First-principles data

Calculations on the (11-20) CaZnPH surface (space group P6_3mc, hexagonal) (t_film = 7.9 Å) with r2SCAN+rVV10 yield a calculated band gap E_g of 1.72 eV.
Calculations on MnFe2PdNi2 (space group P4mm) with PBEsol yield a calculated band gap E_g of 0.00 eV.
With MS0, we obtain for the (110) TaN surface (space group I4_1md, tetragonal) (t_film = 9.2 Å) a calculated band gap E_g of 0.45 eV. Experimentally, bulk TaN (ε, hexagonal B35) has a band gap of 0 eV (a metal, no gap).
With evGW0@r2SCAN, we obtain for CaBiSbO4 (space group C2/m, monoclinic) a calculated band gap E_g of 3.31 eV.
Calculations on Sr2PtH6 (space group Cmce, orthorhombic) with N12-SX yield a calculated band gap E_g of 2.21 eV.
Calculations on the (010) CsRbPb2Bi2 surface (space group Imm2, orthorhombic) (t_film = 7.0 Å) with HSE06 yield a calculated band gap E_g of 1.24 eV.
Calculations on W4MoS6Te4 (space group Cm, monoclinic) with HISS+SOC yield a calculated band gap E_g of 1.23 eV.
Calculations on the (010) surface of In2AlAs3 (space group Imm2) (6.3 Å film) with HSE06@PBE yield a calculated band gap E_g of 1.10 eV.
Calculations on a (11-20)-oriented film of Ta4SnC2P (≈8-Å-thick layer with the outermost Sn substituted by Ge, indices in the ordered crystal's lattice basis) with HSE03 yield a calculated band gap E_g of 0.00 eV.
Calculations on Y4CBi2 (space group Fmmm, orthorhombic) with HSE06 yield a calculated band gap E_g of 0.00 eV.
With HISS, we obtain for the (101) ordered Zr2Ge0.5Si0.5 surface (space group P4/mcc, tetragonal) (t_film = 8.3 Å) a calculated band gap E_g of 0.00 eV.
Calculations on the (10-10) surface of Ti5In (space group P-62m) (13.1 Å film) with HSE06 yield a calculated band gap E_g of 0.00 eV.
Calculations on a (101)-oriented film of ScAgAs2 (≈11-Å-thick layer, indices in the ordered crystal's lattice basis) with HISS yield a calculated band gap E_g of 0.00 eV.
With HSE06, we obtain for the (010) surface of Ca5S4Se (space group C2/m) (4.0 Å film) a calculated band gap E_g of 3.60 eV.
Calculations on the (110) La2PdGa surface (space group P4/mmm, tetragonal) (t_film = 10.3 Å) with PBEsol yield a calculated band gap E_g of 0.00 eV.
Calculations on ScZnSn (space group Pnma, orthorhombic) with r²SCAN yield a calculated band gap E_g of 0.00 eV.
With HSEsol, we obtain for the (010) ordered Hg0.4Zn0.6Te surface (space group Cm, monoclinic) (t_film = 8.8 Å) a calculated band gap E_g of 1.91 eV.
With r²SCAN, we obtain for ReSeTe (space group F-43m, cubic) a calculated band gap E_g of 0.29 eV.
With HSE06, we obtain for V5Cr (space group P6_3/mmc, hexagonal) a calculated band gap E_g of 0.00 eV.
Calculations on IrPTe (space group Pmn2_1, orthorhombic) with HSE06 yield a calculated band gap E_g of 0.96 eV.
With r2SCAN+D3(BJ), we obtain for the (001) Ca2CdO3 surface (space group Immm, orthorhombic) (t_film = 10.0 Å) a calculated band gap E_g of 1.91 eV.
Calculations on the (100) MgY4In3 surface (space group I4/mmm, tetragonal) (t_film = 13.1 Å) with HSE06 yield a calculated band gap E_g of 0.00 eV.
With SCAN, we obtain for BaPbFeNbO6 (space group F-43m, cubic) a calculated band gap E_g of 1.10 eV.
Calculations on In8GaSn6 (space group R-3, rhombohedral) with HISS yield a calculated band gap E_g of 0.00 eV.
Calculations on Pb4STe3 (space group C2/m) with rSCAN yield a calculated band gap E_g of 0.99 eV.
Calculations on ordered CoSn0.5Ge0.5 (space group P2_1/c, monoclinic) with HSE06 yield a calculated band gap E_g of 0.00 eV.
Calculations on a (110)-oriented film of MgSc3In2 (~8 Å thick, outermost In replaced by Ga) with HSEsol yield a calculated band gap E_g of 0.00 eV.
With r²SCAN, we obtain for the (100) orthorhombic CaVO3 surface (space group Pnma, orthorhombic) (t_film = 8.0 Å) a calculated band gap E_g of 0.00 eV.
With PBEsol, we obtain for the (100) ordered Ba0.8Ca0.2F2 surface (space group I4/m, tetragonal) (t_film = 9.5 Å) a calculated band gap E_g of 3.99 eV.
Calculations on the (100) RbCrI3 surface (space group C2/m, monoclinic) (t_film = 20.4 Å) with HSE12 yield a calculated band gap E_g of 2.66 eV.
Calculations on the (11-20) MgHf2C surface (space group R3m, rhombohedral) (t_film = 8.1 Å) with HSE06 yield a calculated band gap E_g of 0.00 eV.
With HSE06, we obtain for the (010) Fe2CoNi3 surface (space group Cmmm, orthorhombic) (t_film = 10.4 Å) a calculated band gap E_g of 0.00 eV.